First-principles data

InCu<sub>3</sub>Sr<sub>2</sub>Ge<sub>4</sub> [P-4m2, #115], Ga substituting for In (Ga<sub>In</sub>), on 1 of 4 sublattice sites by MACE-MPA-0 (machine-learned potential) -> substitution energy -0.3 eV